Q: What does SCAN0 give for Mg2GeO4 in Imma (at 12 GPa)?
A: The theoretical band-gap energy is 6.29 eV.
Experiment gives Mg2GeO4 (spinel, Fd-3m) an optical gap of 5.1 eV (film, spectroscopic ellipsometry).

Task: estimate the SevenNet-l3i5 (machine-learned potential) result for Ti$_{4}$B$_{3}$C in Cm.
Answer: volume per atom 10.3 Å3/atom

Task: estimate the RPA@r2SCAN result for ordered Ga$_{1.5}$Al$_{0.5}$NP in P3m1.
Answer: ΔE$_{f}$ -0.46 eV per atom

Q: What does r2SCAN give for the Ti-Rh-Mn-Co compound Ti$_{3}$RhMnCo in I4/mmm?
A: The volume per atom is 13.6 Å3/atom.

Task: estimate the optB86b-vdW result for ordered Mg$_{0.5}$Zn$_{0.5}$Y$_{2}$ScN in I4/mmm (remark: doubtful: the cell and its end members may not have kept one structure).
Answer: mixing enthalpy with respect to P4/mmm MgY$_{2}$ScN and P4/mmm ZnY$_{2}$ScN 7.974 meV/atom

Q: What does LDA give for CuRh3 in P4/mmm (remark: doubtful: it includes the strain energy of another functional's geometry)?
A: The ΔE$_{f}$ is 0.06 eV per atom.

Q: What does PBEsol give for Al$_{6}$P$_{5}$As in P3m1?
A: The C$_{13}$ is 45.68 GPa, the C$_{33}$ is 161.4 GPa, the C$_{44}$ is 39.13 GPa, the Poisson's ratio from the Hill-averaged bulk and shear moduli is 0.276, the Vickers hardness H$_{V}$ from an empirical formula is 6.706 GPa and the longitudinal acoustic velocity (polycrystalline average) is 7.441 km/s.

Task: estimate the PBEsol result for SrIn$_{2}$Se$_{4}$ (strontium indium selenide) in I422.
Answer: average ε$_{∞}$ 7.370, directionally averaged long-wavelength refractive index 2.715 and refractive index difference n$_{e}$ − n$_{o}$ 0.439

Task: estimate the r2SCAN result for L12 PtFe$_{3}$ in Pm$\bar{3}$m (remark: without LO-TO splitting).
Answer: top zone-centre optical mode 276 cm^-1

Task: estimate the PBEsol result for the Ca-La-Pd-Pt compound Ca$_{2}$La$_{4}$Pd$_{3}$Pt$_{3}$ in I4/mmm.
Answer: longitudinal acoustic velocity (polycrystalline average) 3.391 km/s, transverse wave speed c$_{T}$ in a polycrystalline solid 1.624 km/s and Debye temperature from elastic constants 191.9 K

Task: estimate the PBEsol result for ordered Sc$_{0.5}$In$_{0.5}$N in P3m1.
Answer: lowest zone-center optical phonon frequency (negative if imaginary) 121.7 cm^-1, average ε$_{∞}$ 6.918 and directionally averaged long-wavelength refractive index 2.630

Task: estimate the PET-OMat-S (machine-learned potential) result for Heusler Fe$_{2}$MnSi (+1.5% uniaxial deformation along [001]).
Answer: lowest zone-center optical phonon frequency (negative if imaginary) 256.2 cm^-1

Q: What does r2SCAN+D3(BJ) give for Al$_{2}$Ge$_{4}$O$_{11}$ in P$\bar{1}$?
A: The volume per atom is 13.5 Å3/atom.

Q: What does MS-PBEl give for SrGa$_{3}$Si (strontium gallium silicide) in I4mm (remark: doubtful)?
A: The DOS within ~0.2 eV of E$_{F}$ is 0.238 states/eV per atom.

Task: estimate the N12 result for AlAgSiS$_{4}$ in I$\bar{4}$ (+1% biaxial strain in (001), no Poisson relaxation).
Answer: theoretical minimum direct energy gap 3.450 eV

Q: What does PET-OMAD-S (machine-learned potential) give for NbMg$_{4}$PN$_{6}$ in Cm (remark: without LO-TO splitting)?
A: The top zone-centre optical mode is 912 cm^-1.